First-principles data

When Al0.75Sc0.25N (wurtzite), Ga content 8.33% of cation sites ((0001) film, +1% epitaxial strain, one Al32Sc12Ga4N48 SQS supercell) is calculated with r²SCAN+rVV10, the cell volume per cation is 22.83 Å^3, the c/a ratio is 1.528, the mean u parameter is 0.3943 and the average biaxial film stress σ_f (compressive negative) is 3.3 GPa.

We ran optB88-vdW//rev-vdW-DF2 on Me-amd/NiAl(110) (Al/Ni-terminated) (1.64 nm² cell, Me-amd: N,N'-dimethylacetamidinate) (remark: not checked against measurements; the surface itself rearranges; at best metastable in rev-vdW-DF2; a forced packing, past saturation) and found that its adlayer energy of formation normalized per adsorbate, 4.9 adsorbates per nm², reference gases CH4, NH3 and H2 is 4.67 eV.

We ran PW6B95-D3(BJ)//ωB97X-D3(BJ) on the gas-phase reaction Mo(MeCp)(CO)2(NO) + Si(OH)(NH2)3 → Mo(OSi(NH2)3)(CO)2(NO) + MeCpH (second reactant: a molecular model of a silanol on nitride; surface modeled: silicon nitride; MeCpH: 1-methylcyclopentadiene) (remark: not checked against measurements; the saddle lies below the separated products; another of the model's groups binds in the highest saddle, which may lie too low; part of the path wasn't followed, so the barrier may be higher) and found that its singlet TS enthalpy relative to isolated reactants (T = 298 K) is 64.0 kJ/mol.

When an O atom (bonded to 1 Ga and 2 Zn; 2.98 Å from the defect) at an O vacancy holding one H (charge +1; as H on metal; the missing O was bonded to 1 Ga and 3 Zn; nearest metals Zn at 1.8 Å, Zn at 1.9 Å, Zn at 2.3 Å, Ga at 2.8 Å and Zn at 3.3 Å) in amorphous oxide with a metal composition of In:Ga:Zn = 1:3:6 is calculated with r2SCAN (remark: not checked against measurements; a learned potential made the glass; without the cell's charged background, about 0.2 eV higher per unit of positive charge; with the core hole its sign may differ), the initial-state O 1s core-level shift (CLS) from the mean O binding energy in the defect-free film is -0.32 eV and the initial-state O 1s core-level binding energy shift relative to the same atom in the defect-free structure is -0.01 eV.

We ran DD-r²SCAN on a pair made of Cl at the O position and an interstitial H atom in monoclinic zirconia (lowest-energy structure taken separately for each charge) (remark: the supercell may bias an open shell's anisotropy; not checked against measurements) and found that its P_min (q = -1, E_F at VBM), lowest principal value of the elastic dipole tensor P_ij (P > 0 for expansion) is 5.4 eV, its intermediate principal component of the defect elastic dipole in charge state -1, Fermi energy at the valence-band maximum, positive for a defect that expands the host is 12.2 eV and its maximum eigenvalue of the elastic dipole tensor P_ij for q = -1 and E_F = E_VBM (positive = expansive) is 17.6 eV.

When the reaction AlI* + H* → Al* + HI* on Al/Ir-terminated IrAl(110) is calculated with harmonic transition-state theory on optB88-vdW//rev-vdW-DF2 (remark: the same calculation in rev-vdW-DF2 missed its lab check on barriers; probably too high; only an estimate, as no saddle converged), the log10 of the forward rate constant in s⁻¹ at 200 °C, per site at unit coverages is -12.8, the log10 of the forward rate constant in s⁻¹ at 300 °C, per site at unit coverages is -8.1, the log10 of the forward rate constant in s⁻¹ at 400 °C, per site at unit coverages is -4.9 and the log10 of the backward rate constant in site⁻¹ s⁻¹ at 300 °C and unit coverages is 10.0.

We ran optB88-vdW//r²SCAN+rVV10 on the reaction Ru(PhEt)(Et-chd·H)* + H2 → Ru(Et-chd·H)(H2)* + PhEt (with the co-reactant's H-H bond parted) on OH-terminated amorphous TiO2 (4.1 groups/nm²) bearing O-Ru(PhEt)(Et-chd·H)* formed from Ru(PhEt)(Et-chd) and O-H* (1.46 nm² periodic slab model) (remark: not checked against measurements; a lower path may exist; from a constrained structure, not a true saddle; one patch of a glass that a learned potential made; the precursor's own reaction is doubtful) and found that its activation barrier relative to the adsorbed state is 0.54 eV and its ΔE‡ relative to the separated reactants is 0.41 eV.

We ran PBE0-D3(BJ)//ωB97X-D3(BJ) on gaseous FeCl2(CO) (name: carbonyldichloroiron) (remark: not checked against measurements) and found that its vertical IP is 9.60 eV, its AIE is 9.41 eV, its electron affinity (vertical) is 1.55 eV, its electron affinity (adiabatic) is 2.44 eV and its vertical electron detachment energy of the anion is 3.06 eV.

We ran ωB97M-V/SMD//B3LYP-D4 on the first intermediate in the aqueous cleavage of the Si-N bond of Si(NH2)3-NHSiH3 (a cluster model of silicon nitride) by H2O2 (keeping its O-O bond) (3 further explicit waters, etchant at 1 mol/L, associative path; at this point: adduct) and found that its Si(central)–N(leaving) Wiberg index is 0.73, its intrinsic atomic orbital (IAO) charge on the Si center is 1.71 e, its IAO-derived partial atomic charge on the N being displaced is -1.18 e and its Si-O Wiberg bond order (new bond) is 0.52.

We ran r²SCAN-D4//ωB97X-D3(BJ) on gaseous C6H5F (name: fluorobenzene) (remark: this method's mean absolute error is over its lab check's limit) and found that its vertical IP is 9.15 eV.

We ran r²SCAN+rVV10 on MoO2Cl2 on Ge(100)-(2×1) bearing an OH–H pair on every dimer in the same-side (non-alternating) arrangement along the row (molecularly adsorbed at 0.78 per nm²) and found that its net Bader charge of the adsorbate is -0.17 e and its E_vac(after adsorption) − E_vac(before adsorption) is 0.48 eV.

We ran r²SCAN+rVV10 on r²SCAN geometries on one impact of a neutral 25 eV H atom on bare W(110) (incident along the normal, aimed at a point 0.1 Å from the highest W atom, on a line that passes 0.10 Å from W at the top and 1.48 Å from W 2.1 Å below the top, slab at 0 K, at the moment of the greatest force on the projectile) (remark: not checked against measurements; one trajectory, not a mean; leaves out the loss to the electrons, which may be larger) and found that its P.E. w.r.t. the resting slab and a non-interacting projectile is 24.70 eV.